Computed values

Calculations on InV2Sr5O10 [I4/mmm, No. 139] with PBE+U yield an a of 5.402 Å and a cell parameter along the c axis of 17.92 Å.